* TiMoC (space group P3m1), (11-20) surface, 7.5 Å film: PBEsol density of states within about 0.2 eV of the Fermi level 0.767 states/eV per atom
* ordered Si0.5Ge0.5 (space group Cm): PBE (remark: doubtful: it includes the strain energy of another functional's geometry) formation energy 0.03 eV/atom
* Al5In3Ga4Te2Se10, atomically thin sheet: PBE computed band gap 1.72 eV
* CuGaS2 (space group R-3m), substitutional Sn on the Ga site, 1 in 7: PBEsol substitution energy 0.27 eV